crystal; space group; system; functional; result
MoPt2-type VPt2; Immm, no. 71; -1.2% (100) biaxial strain; MEAM (force field); "E_strained − E_unstrained 7.933 meV per atom; mean biaxial stress (tension positive) -7.649 GPa"
CsH2AsO4; P21/m, no. 11; +0.5% [100] uniaxial strain; DFT-PBE; "E_strained − E_unstrained 0.025 meV per atom; σ (uniaxial, tension positive) 0.297 GPa"